Calculated properties

compound & space group & case & functional & remark & ²⁷Al quadrupolar coupling constant [MHz] & spin density integrated over the atom's Voronoi cell [electrons] \\
\hline
wurtzite AlN & P63mc & vanadium (V, which isn't a vacancy) on Al's site, charge +1, spin 1/2, about Cs symmetry, nucleus: Al with 4 N at 1.87 to 1.92 Å, 3.14 Å from the atom with the most spin, mean of 2 alike & PBEsol on HSE06 geometries & not a gapped ground state in this method; sensitive to the k-mesh & 4.17 & 0.004 \\
corundum (Al₂O₃) & - & Ir in an interstitial position (Irᵢ), charge -2, spin 1/2, about C1 symmetry, nucleus: Al with 5 O at 1.80 to 2.20 Å, 2.29 Å from the atom with the most spin & PBEsol on HSE06 geometries & a lower, rearranged state exists & -15.1 & 0.017 \\